Computed values

## low-density amorphous SiO2 network, one H2 molecule
r²SCAN+rVV10 results
remark: not checked against measurements; the glass is a bond-switching model; in some cells the top is approximate, as no saddle converged, or one of the path's saddles is unconfirmed, so the barrier may be too low
5-cell median of the bottleneck energy on the easiest permeation path through the glass, relative to the permeant in vacuum: -0.05 eV
activation energy for permeation with ZPE correction (peak of the most favourable route through the glass, measured from the free gas, median across 5 cells): 0.00 eV
median percolation barrier for diffusion through 5 glass cells, each measured from its deepest site: 0.07 eV
ZPVE-corrected diffusion energy barrier (top of the easiest percolation path through the glass, lowest-energy site taken as zero, median over 5 cells): 0.07 eV

## amorphous SiCN:H with a hydrogen content of 39 at.% (simulation cell Si36N22C28H54), one H2O molecule, at one cell's bottleneck, centred 1.24 Å from the nearest atom of the undisturbed glass, closest contact H to N 1.76 Å
rev-vdW-DF2 on r²SCAN+rVV10 geometries results
remark: not checked against measurements; the glass is a bond-switching model; for the intact gas, which may also react with the glass
overall permeation barrier along the optimal minimum-energy path (MEP) through the glass, referenced to the isolated gas species: 0.87 eV
bottleneck energy of the easiest diffusion path through the glass, relative to the most stable site: 1.57 eV

## H-containing amorphous SiBCN (8 at.% H, simulated as Si28B24N54C8H10), one Kr atom, at one cell's bottleneck, in a ring of 5 Si, 4 B, 1 C and 8 N atoms, centred 1.68 Å from the nearest atom of the undisturbed glass, closest contact Kr to H 1.94 Å
rev-vdW-DF2 on r²SCAN+rVV10 geometries results
remark: not checked against measurements; the glass is a bond-switching model
overall permeation barrier along the optimal minimum-energy path (MEP) through the glass, referenced to the isolated gas species: 1.22 eV
bottleneck energy of the easiest diffusion path through the glass, relative to the most stable site: 1.50 eV

## amorphous silicon nitride with 20 at.% incorporated H (SiN:H, simulated as Si44N62H26), one N2 molecule, at one cell's bottleneck, in a ring of 9 Si and 9 N atoms, centred 1.68 Å from the nearest atom of the undisturbed glass, closest contact N to H 2.06 Å
r²SCAN+rVV10 results
remark: not checked against measurements; the glass is a bond-switching model; for the intact gas, which may also react with the glass
overall permeation barrier along the optimal minimum-energy path (MEP) through the glass, referenced to the isolated gas species: 1.18 eV
bottleneck energy of the easiest diffusion path through the glass, relative to the most stable site: 1.57 eV
zero-point energy correction to the permeation barrier: 0.05 eV

## amorphous TiO2, one Ar atom, at one cell's bottleneck, in a ring of 5 Ti and 5 O atoms, centred 1.46 Å from the nearest atom of the undisturbed glass, closest contact Ar to O 2.40 Å
rev-vdW-DF2 on r²SCAN+rVV10 geometries results
remark: not checked against measurements; a learned potential made the glass; bonds of the glass change; a lower path may be missing
overall permeation barrier along the optimal minimum-energy path (MEP) through the glass, referenced to the isolated gas species: 4.30 eV
bottleneck energy of the easiest diffusion path through the glass, relative to the most stable site: 3.09 eV

## amorphous phosphosilicate with a 1:8 phosphorus-to-silicon atom ratio (represented by Si32P4O74), one HCl molecule, at one cell's bottleneck, in a ring of 8 Si and 8 O atoms, centred 1.66 Å from the nearest atom of the undisturbed glass, closest contact H to O 1.91 Å
r²SCAN+rVV10 results
remark: not checked against measurements; the glass is a bond-switching model; for the intact gas, which may also react with the glass
overall permeation barrier along the optimal minimum-energy path (MEP) through the glass, referenced to the isolated gas species: 1.36 eV
bottleneck energy of the easiest diffusion path through the glass, relative to the most stable site: 1.79 eV
zero-point energy correction to the permeation barrier: 0.08 eV

## a-C:H with 36 at.% H (modeled as C96H54), one Xe atom, at one cell's bottleneck, centred 1.63 Å from the nearest atom of the undisturbed glass, closest contact Xe to H 2.22 Å
rev-vdW-DF2 on r²SCAN+rVV10 geometries results
remark: not checked against measurements; the glass is a bond-switching model
overall permeation barrier along the optimal minimum-energy path (MEP) through the glass, referenced to the isolated gas species: 3.64 eV
bottleneck energy of the easiest diffusion path through the glass, relative to the most stable site: 4.07 eV

## FSG (SiOF) with 7 at.% F (modeled as Si36F8O68), one Xe atom, at one cell's bottleneck, in a ring of 7 Si and 7 O atoms, centred 2.47 Å from the nearest atom of the undisturbed glass, closest contact Xe to O 2.94 Å
PBE0-D3(BJ) on r²SCAN+rVV10 geometries results
remark: not checked against measurements; the glass is a bond-switching model
overall permeation barrier along the optimal minimum-energy path (MEP) through the glass, referenced to the isolated gas species: 1.28 eV
bottleneck energy of the easiest diffusion path through the glass, relative to the most stable site: 1.63 eV

## HfAl2O5 glass, one He atom, at one cell's bottleneck, in a ring of 2 Al, 3 Hf and 5 O atoms, centred 1.63 Å from the nearest atom of the undisturbed glass, closest contact He to O 1.99 Å
r²SCAN+rVV10 results
remark: not checked against measurements; a learned potential made the glass
overall permeation barrier along the optimal minimum-energy path (MEP) through the glass, referenced to the isolated gas species: 1.61 eV
bottleneck energy of the easiest diffusion path through the glass, relative to the most stable site: 1.32 eV
zero-point energy correction to the permeation barrier: 0.08 eV

## a-Si:H with 10 at.% H (H12Si108 model), one HF molecule, at one cell's bottleneck, in a ring of 11 Si atoms, centred 1.46 Å from the nearest atom of the undisturbed glass, closest contact H to H 1.22 Å
PBE0-D3(BJ) on r²SCAN+rVV10 geometries results
remark: not checked against measurements; a learned potential made the glass; for the intact gas, which may also react with the glass; a lower path may be missing
overall permeation barrier along the optimal minimum-energy path (MEP) through the glass, referenced to the isolated gas species: 1.10 eV
bottleneck energy of the easiest diffusion path through the glass, relative to the most stable site: 1.26 eV

## porous organosilica glass (SiCOH) with Me/Si = 2/3 (simulation cell: Si27C18O45H54), one Ne atom, at one cell's bottleneck, centred 2.89 Å from the nearest atom of the undisturbed glass, closest contact Ne to H 2.91 Å
rev-vdW-DF2 on r²SCAN+rVV10 geometries results
remark: not checked against measurements; the glass is a bond-switching model; a lower path may be missing; the top is approximate, as no saddle converged
overall permeation barrier along the optimal minimum-energy path (MEP) through the glass, referenced to the isolated gas species: -0.05 eV
bottleneck energy of the easiest diffusion path through the glass, relative to the most stable site: 0.03 eV

## B- and P-doped silica glass with B:P:Si = 3:2:14 (simulated as Si28B6P4O75), one Kr atom, at one cell's bottleneck, in a ring of 7 Si, 1 B and 8 O atoms, centred 1.66 Å from the nearest atom of the undisturbed glass, closest contact Kr to B 2.58 Å
r²SCAN+rVV10 results
remark: not checked against measurements; the glass is a bond-switching model
overall permeation barrier along the optimal minimum-energy path (MEP) through the glass, referenced to the isolated gas species: 2.32 eV
bottleneck energy of the easiest diffusion path through the glass, relative to the most stable site: 2.59 eV
zero-point energy correction to the permeation barrier: 0.02 eV